Computed values

Compound  Space group  Method  Remark  Result
TaVN$_2$ (tantalum vanadium nitride)  Imm2, #44  DFT-r2SCAN  doubtful  density of states within about 0.2 eV of the Fermi level 0.065 states/eV per atom
VWCP  R3m, #160  DFT-PBEsol  -  density of states within about 0.2 eV of the Fermi level 0.507 states/eV per atom; mean Fermi velocity 3.520 10⁵ m/s; shear modulus (Hill average) 111.9 GPa; Young's modulus (Hill average) 290.9 GPa; elastic constant C11 395.3 GPa; elastic constant C12 129.7 GPa